| Compound | Symmetry | Theory | Computed band gap [eV] | measured |
|---|---|---|---|---|
| ZnS | P3m1 | GW (G0W0 from r2SCAN) | 3.65 | ZnS (sphalerite, F-43m): band gap 3.6 eV (at Γ) |
| KInH | R3̄m | HSE | 0.00 | - |
| Rb5TaTl2As4 | Pnma | r2SCAN+rVV10 | 1.79 | - |
| CsCaMn₂Br₈ | P3̄ | HSE | 0.00 | - |
| Na₂SrVCl₆ | R3 | r2SCAN+U+rVV10 | 3.34 | - |
| KLuBeF₆ | P2₁/m | HSE | 9.81 | - |
| ZnIn₂Te₂S₂ | P1 | HSE | 1.79 | - |
| Ba4SnTe5 | I4/mmm | r2SCAN+rVV10 | 1.18 | - |
| KCuFeS₂ | I4̄m2 | HSE | 2.19 | - |
| Ni₂(TeO₃)Cl₂ | P2₁/m | r2SCAN+U+rVV10 | 2.75 | - |
| Sc₃TaN₄ | Cmmm | HSE | 0.00 | - |
| KGdHgS₃ | Cmcm | HSE | 2.81 | - |
| Li₅Cr₂V₃O₁₀ | P1̄ | r2SCAN+U | 1.27 | - |
| Ag₂TaV₂S₆ | P1̄ | HSE | 1.10 | - |
| TlC₆OF₅ | P1̄ | HSE | 3.62 | - |
| SrCaIr₄ | F4̄3m | r²SCAN | 0.00 | - |
| RaNi₄O₈ | R3̄m | HSE | 1.56 | - |
| Mg₂FeSbO₆ | R3 | HSE | 3.84 | - |
| ScTiSe3 | C2/m | HSE | 1.07 | - |
| PdAuF₆ | P1̄ | HSE | 1.71 | - |
| C₁₆H₁₅NO₅S | P1̄ | r2SCAN+rVV10 | 2.83 | - |
| Ba6CeO8 | Fm-3m | HSE | 4.15 | - |
| KSnMoF₆ | P3 | HSE | 4.08 | - |
| Ca₂ScGaO | P4/mmm | HSE | 0.00 | - |